Calculated properties

the beryllium zinc selenide BeZn2Se3 (Immm, #71) was studied in revPBE (remark: doubtful), where its near-Fermi-level density of states (DOS, window half-width ≈ 0.2 eV) equals 0.193 states/eV per atom.
cubic H2La (-0.75% uniaxial strain along [001]) was studied in DFT-PBEsol, where its min. optical phonon freq. at Γ (imag. as negative) equals 840.0 cm^-1.
CPbSnTa (P3m1, #156) was studied in DFT-PBE, where its volume equals 22 Å³ per atom.
anti-CdI2-type CTa2 (+1% biaxial strain in the (0001) plane) was studied in DFT-PBE, where its near-Fermi-level density of states (DOS, window half-width ≈ 0.2 eV) equals 0.244 states/eV per atom, its mean Fermi velocity ⟨vF⟩ equals 4.397 10⁵ m/s, its strain-induced change in total energy equals 4.635 meV atom⁻¹ and its average in-plane stress (σxx + σyy)/2 (tensile > 0) equals 5.341 GPa.